Simulation summary

Crystal; Space group; Method; Result
Zn₆Au₄Sr(202̄1) slab; P6̄m2, hexagonal; r²SCAN; surface energy σ 0.86 J/m²
FeMnMg; Amm2, orthorhombic; r²SCAN; net magnetic moment μ 0.00 μB/atom
BiRb₃O₄; R3c, rhombohedral; r²SCAN; "density ρ 4.97 g/cm^3; formation energy with respect to competing phases 44 meV atom⁻¹; E_coh 3.34 eV per atom"
Ni₂Gd₇Te₂; Imm2, orthorhombic; r²SCAN; mean atomic volume 27.4 Å³ per atom
Co₇Fe₉; Pm3̄m, cubic; r²SCAN; "maximum atomic magnetic moment μ_max 3.04 μ_B; saturation magnetization 2.45 T; spin polarization ratio at the Fermi energy (absolute value) 27 %; magnetic energy difference ΔE = E_other − E_FM (lowest-energy other order) 115 meV per magnetic atom"
AgNiCo3O8; C2/m; r2SCAN+U; "shear elastic modulus 40 GPa; Young's modulus 104 GPa"
Mn2Co5SiB2; P4/mbm; r²SCAN; ΔE_f -0.35 eV per atom
AgAsSe; Pnma, orthorhombic; r²SCAN; incompressibility 48 GPa